First-principles data

ZnInGaO4 (space group R3m), Ge on Zn's site, ordered model, charge +2, no free-carrier scattering, 1e20 defects/cm³, 300 K, relaxation-time approximation
functional: PBEsol (partly with r²SCAN force constants) + T-matrix and Boltzmann transport
remark: the same calculation in r2SCAN missed its lab check on dopants that give free carriers; the defect's scattering is probably a little low; the real, disordered material conducts heat much less well
50% accumulation frequency of the lattice thermal conductivity: 1.4 THz
Λph at 50% cumulative κph: 220 nm

electron-impact polar dissociation of PI gas to I⁻ + P⁺
functional: B2GP-PLYP-D3(BJ)//ωB97X-D3(BJ)
remark: not checked against measurements
thermodynamic energy threshold E_thr at 0 K: 9.55 eV